[B3LYP-D4/C-PCM with no outer waters] [Ru(C2H4NO2)2(H2O)2] species in an aqueous medium, octahedral, singlet, ligand bound by 2 amine N and 2 carboxyl O; ligand, in any protonation state: glycinate: shortest bond length from Ru to the ligand's amine N = 2.085 Å, longest Ru–N(amine) bond length = 2.118 Å, smallest bond length r(Ru–O) to a ligand carboxyl group = 2.086 Å, max r(Ru–O) for bound carboxyl O = 2.128 Å, shortest Ru–O_w bond distance = 2.180 Å, largest Ru–O_w bond distance = 2.209 Å